Task: estimate the MACE-MPA-0 (machine-learned potential) result for CaMnSi in P4/nmm, no. 129 (+0.75% axial strain in the [001] direction) (remark: doubtful: it relaxed to a cell whose proportions differ from the given one's by over 8%).
Answer: strain-induced change in total energy 0.057 meV/atom and uniaxial stress (+ tensile, − compressive) 0.126 GPa